| Compound | Space group | Theory | Result |
|---|---|---|---|
| HfWO4 | P-421m | DFT (r2SCAN) | bulk modulus K 257 GPa |
| YFeScCrN4 | P21/m | DFT (r2SCAN) | calculated density 5.65 g/cm3; decomposition energy (negative if stable) 31 meV per atom; cohesive energy 5.70 eV per atom |
| Bi2GaSnTe6 | C2/m | r2SCAN+rVV10 | calculated density 6.81 g/cm3; decomposition energy (negative if stable) 48 meV per atom; cohesive energy 2.91 eV per atom; N(E_F) 0.07 per eV per atom |
| AcFe2Ge2 | C2/m | DFT (r2SCAN) | magnetization M 0.00 μB/atom |